Computed values

We ran PET-OMat-S (machine-learned potential) on a neutral tantalum-on-cobalt antisite defect (TaCo) (next to 2 Co, 2 Ir, 6 Ru and 2 Ta) in tetragonal intermetallic TaRu₃IrCo₃ (space group P4̄m2) (relative to the pure elements, supercell of 32 atoms) and found that its formation enthalpy is -0.39 eV. When a neutral tungsten-site vacancy (VW) (site 2 of 2) in triclinic TaW₂CrN₄ (tantalum tungsten chromium nitride) (space group P1) (relative to the pure elements, supercell of 32 atoms) is calculated with r2SCAN meta-GGA (remark: doubtful: it includes the strain energy of another functional's geometry), the formation enthalpy is -1.21 eV.